Calculated properties

Q: What does r²SCAN give for the (001) facet of Ca2Pd4As3 (space group I-4m2, tetragonal)?
A: The surface energy γ is 0.86 J/m².

Task: estimate the r²SCAN+rVV10 result for the (001) facet of CuIn2AsTe2 (space group I-4m2, tetragonal).
Answer: surface energy γ 0.41 J/m²

Q: What does r²SCAN give for the (101) facet of Pd5ZnP (space group P4/mmm, tetragonal)?
A: The surface energy γ is 1.51 J/m².

Task: estimate the r²SCAN+rVV10 result for the (011) facet of Ba2Sn (space group Pnma, orthorhombic).
Answer: surface energy γ 0.59 J/m²

Q: What does r²SCAN give for the (011) facet of Th5GeSe4 (space group Immm, orthorhombic)?
A: The surface energy γ is 0.97 J/m².

Task: estimate the r²SCAN result for the (201) facet of ScZr3N4 (space group Cmmm, orthorhombic).
Answer: surface energy γ 1.57 J/m²

Task: estimate the r²SCAN+rVV10 result for the (001) facet of Sr14Nb6O29 (space group P1, triclinic).
Answer: surface energy γ 1.06 J/m²

Q: What does r²SCAN give for the (211) surface of Pt7In (space group Fm-3m)?
A: The surface energy γ is 1.69 J/m².

Q: What does r²SCAN give for the (114) facet of GdPd5Al2 (space group I4/mmm, tetragonal)?
A: The surface energy γ is 1.54 J/m².

Q: What does r²SCAN give for the (1-20) surface of BiZrO4 (space group P-1)?
A: The surface energy γ is 0.86 J/m².

Q: What does r²SCAN give for the (21-31) facet of Zr6N (space group P-31m, trigonal)?
A: The surface energy γ is 1.88 J/m².

Q: What does r²SCAN give for the (10-10) facet of Mn3Co4Ge (space group R-3m, rhombohedral)?
A: The surface energy γ is 2.41 J/m².

Q: What does r²SCAN give for the (01-12) facet of Mn3WO6 (space group R-3, rhombohedral)?
A: The surface energy γ is 0.92 J/m².

Q: What does r²SCAN give for the (30-31) facet of Hf3Sn (space group P6_3/mmc, hexagonal)?
A: The surface energy γ is 1.65 J/m².

Q: What does r²SCAN+rVV10 give for the (100) facet of CdTe (cadmium(II) telluride)?
A: The surface energy γ is 0.44 J/m².

Q: What does r²SCAN give for the (0001) facet of La6ZrO12 (space group R-3, rhombohedral)?
A: The surface energy γ is 0.69 J/m².

Task: estimate the r²SCAN+rVV10 result for the (210) surface of Sc2Ni (space group Fd-3m) (no spin).
Answer: surface energy γ 1.75 J/m²

Q: What does r²SCAN give for the (10-2) facet of ScV3O9 (space group P2_1/m, monoclinic)?
A: The surface energy γ is 0.48 J/m².

Q: What does r²SCAN+rVV10 give for the (010) surface of fergusonite LaNbO4 (space group C2/c)?
A: The surface energy γ is 0.87 J/m².

Task: estimate the r²SCAN result for the (10-10) surface of Lu2In (space group P63/mmc).
Answer: surface energy γ 1.18 J/m²

Q: What does r²SCAN+rVV10 give for the (100) facet of zinc-blende boron monophosphide (space group F-43m, cubic) (remark: may be polar)?
A: The surface energy γ is 2.64 J/m².

Q: What does r²SCAN+rVV10 give for the (110) facet of Cu3SiTe4 (space group I-42m, tetragonal)?
A: The surface energy γ is 0.60 J/m².

Task: estimate the GGA-PBEsol result for the (10-11) facet of NbCrGe (space group P-62m, hexagonal) (spin-restricted).
Answer: surface energy γ 2.58 J/m²

Q: What does GGA-PBEsol give for the (112) facet of TiRhAs (space group Pnma, orthorhombic)?
A: The surface energy γ is 1.80 J/m².